Calculated properties

crystal; case; functional; remark; log10(kf/s⁻¹) at 200 °C; log10(kf/s⁻¹) at 300 °C; log10(kf/s⁻¹) at 400 °C
surface reaction Al(CH3)3_ads → Al(CH3)2_ads + CH3_ads on Rh(211) with a Cl precoverage of 5.6 × 10¹⁴ atoms/cm²; 1.07 nm² cell; harmonic transition-state theory on r2SCAN+rVV10//rev-vdW-DF2; "the same calculation in rev-vdW-DF2 missed its lab check on clean surfaces' barriers; a bond is so stretched that an adsorbate may be little more than its pieces; an adsorbed state may be short-lived; it may split as it lands; the saddle has no imaginary mode on a rigid slab; the layer rearranges into a higher form than its reference, and a lower one may exist; the slab's lower magnetic state isn't used; may be too fast, as any rise to the separated fragments isn't counted"; 12.1; 12.2; 12.3